Within r2SCAN meta-GGA, CrInTe4 (#10) (-4.5% uniaxial strain along [010], other dimensions held) is found to have a computed band gap of 0.0 eV.
Within HSE06 hybrid DFT, Co2Cu2MoTi3 (#99) is found to have a computed band gap of 0.0 eV.
Within rVV10, C7H8Se (#4) is found to have a computed band gap of 2.9 eV.
Within MN12-SX, Ag3BrCl2Te6 (#1) is found to have a computed band gap of 0.0 eV.
Within DFT (PBEsol), BaCaNbO6Ta (#216) is found to have a computed band gap of 0.0 eV.
Within BLYP+D3(BJ), Mg3PbS6Zn2 (#1) is found to have a computed band gap of 2.0 eV.
Within HSE06 hybrid DFT, Al3CuPr (#107) is found to have a computed band gap of 0.0 eV.
CaGe2S3 (#164) was studied in HISS, where its computed band gap equals 1.6 eV.
Al3BGaN5 (#160) was studied in HSEsol, where its computed band gap equals 3.7 eV.
Within PBE0, α-SrSiO3 (C2/c) is found to have a computed band gap of 7.1 eV.
Within HSE06 hybrid DFT, Hf3N8Ta5 (#38) is found to have a computed band gap of 0.0 eV.
PbGe2H6 (C2/m) was studied in HSE06 hybrid DFT, where its computed band gap equals 0.5 eV.